formula	space group	system	method	result
Al2 C1 Ir1 Ni4 Ru1	P4/mmm, No. 123	+3.6% uniaxial strain along [110]	SCAN	mean density of states in a window of roughly ±0.4 eV centred on E_F 0.574 states/eV per atom
Hg2 Pb1 S3	P3m1, No. 156	-	DFT-PBEsol	CBM effective mass 0.15 m_e